Simulation summary

Q: What does r2SCAN give for Sc2CuAgSn2S6 (Cm) (+2% uniaxial strain along [100])?
A: The longest distance from Cu to its first shell of neighbours is 2.383 Å and the mean transverse strain is -0.323 %.